vdW-DF-cx predicts that Ni12GaTe20Cl3 (P-3m1) has a magnetic moment of 0.00 μB per atom.
r²SCAN+D4 gives Nd₂(C₂H₁₀N₂)(SO₄)₄ (P1̄) (remark: 4f moments left out) a magnetic moment of 0.00 μB per atom.
r²SCAN+U gives Ba₄Fe₄(PO₄)(SO₄)₇ (P1) (remark: the magnetic order is undecided) a magnetic moment of 0.02 μB per atom.
r²SCAN+D4 predicts that AlSiTe (R3̄m) has a magnetic moment of 0.00 μB per atom.